Simulation summary

Q: What does r²SCAN give for MnFe2Ni9 [P-3m1, #164]?
A: The shear modulus of elasticity is 108 GPa and the Young's modulus is 275 GPa.